formula  space group  case  method  remark  result
non-crystalline In-Zn oxide of metal composition In:Zn = 2:1  -  O atom (bonded to 3 In at 2.13 to 2.18 Å), defect-free, quenched sample 3  LAK on r²SCAN geometries  such values missed their lab check; a learned potential made the glass  NQCC C_Q for ¹⁷O 3.17 MHz
bare W(110)  -  one impact of a neutral 25 eV Kr atom, incident along the normal, aimed at a point 0.1 Å from the highest W atom, on a line that passes 0.10 Å from W at the top and 1.48 Å from W 2.1 Å below the top, slab at 0 K, at the moment of the greatest force on the projectile  r²SCAN+rVV10 on r²SCAN geometries  not checked against measurements; one trajectory, not a mean  system potential energy measured from that of the unperturbed target and the free projectile 18.36 eV
monoclinic HfO2  P21/c  (F(O) + In(Hf)) complex, charge -1, spin 1/2, on the O site with 3 Hf at a mean 2.08 Å, about C1 symmetry, nucleus: In with 6 O at 2.16 to 2.41 Å and 1 F at 2.28 Å, part of the defect and with the most spin  PBEsol on HSE06 geometries  this charge is never the stable one; the isotropic part lacks core polarization  indium-115 isotropic HFC constant 11201 MHz; axial hyperfine parameter b for indium-115 (with A∥ = a + 2b) 9.77 MHz
second transition state in the aqueous cleavage of the Si-O bond of SiF3-OHf(OH)3 (a cluster model of a silicate of Hf) by H3PO4  -  3 further explicit waters, etchant at 1 mol/L, associative path; at this point: H transfer  B3LYP-D4/C-PCM  -  silicon–oxygen separation along the bond to the leaving group 1.667 Å; magnitude of the imaginary wavenumber 750 cm⁻¹
initially bare Ge(100), with buckled dimers (p(2×2)), after adsorbing 7.8 I per nm²  -  removal of one surface atom as GeI3(g), 1.28 nm² cell  RPBE//r²SCAN+rVV10  not checked against measurements; a rebuilt layer, which a real surface needn't reach; an upper bound  energy required for removal at the least strongly held site found, any ligands being taken from the surface 0.34 eV
clean Mo(110)  -  surface Mo atom (bonded to H and 10 Mo, and to C of the adsorbate; level with the adsorbate-free surface's top heavy atom; one of 2 alike) beside reacted SiMe3F (split into C2H6FSi (on Mo) and CH3 (on Mo)), coverage 0.89 per nm²  PBEsol ΔSCF on r²SCAN+rVV10 geometries  its lab check passed, but had no case like this; other products may be lower  Mo 3d5/2 BE (vs. EF, one-point calibration to experiment) 227.73 eV; EB(Mo 3d5/2) − EB(substrate Mo 3d5/2) -0.16 eV
monoclinic ZrO2  -  Te(O), charge +1, spin 1/2, on the O site with 3 Zr at a mean 2.09 Å, about C1 symmetry, nucleus: O with 3 Zr at 2.11 to 2.37 Å and 1 Te at 2.40 Å, 2.4 Å from the atom with the most spin  DFT-HSE06  this charge is never the stable one  p contribution to the site's PAW-sphere spin magnetisation 0.132 electrons
Cl diffusion along the coincidence interface of Mo(110) with bcc Ta(110)  -  matched at 9:8 surface cells, rotated by 19.5°, Ta strained by 1.1% and 1.1%  DFT-r2SCAN  this method missed its lab check; an idealized interface; metastable, as the host can rebuild around the defect; the defect probably lies lower away from the interface; an atom of the conductor has entered the other material  energy of the Cl interstitial/interstitialcy relative to the lowest-energy Cl configuration there 3.14 eV